DFT results

hydroxylated wurtzite ZnO(0001), with 5.6 bridging OH per nm², surface Zn atom (bonded to 4 O; 1.3 Å below the adsorbate-free surface's top heavy atom; one of 2 alike) beside intact adsorbed SiH2Cl2, coverage 0.92 per nm²
functional: r2SCAN ΔSCF on r2SCAN+rVV10 geometries
remark: its lab check passed, but had no case like this; the slab has an unscreened polarization field; the slab's own field lowers the top's lines by roughly 0.2 eV against the substrate's; its calibration, in a metal, may not carry over; at best metastable, as a reacted form is lower; a bond of the surface opens
EB(Zn 2p3/2) (adsorbate-free surface E_vac = 0, calibrated to one experimental line): 1024.44 eV